Simulation summary

At the rev-vdW-DF2 level, one adsorbed silver atom on a dimerized Ge(100)-(2×1) surface whose dimer atoms each carry a single hydrogen atom (remark: the same calculation in r2SCAN+rVV10 missed its lab check on barriers; a lower route may have been missed; it lies within the top layers, so is no ordinary adatom; it has partly or wholly broken a bond of the surface) shows a hopping diffusion barrier in the second easiest direction of 0.674 eV.